Computed values

| crystal | symmetry | method | result |
|---|---|---|---|
| Al$_{2}$PAs | #115 | DFT (PBE) | calculated band-gap energy 1.48 eV |
| HfZr$_{3}$S$_{8}$ | #111 | DFT (PBEsol) | conduction-band effective mass 0.43 mₑ |